DFT results

Ge2 Hf1 N4 (space group Pm, monoclinic), +4.5% biaxial strain in the (010) plane, other dimensions held by HSE06@PBE -> calculated band gap 2.16 eV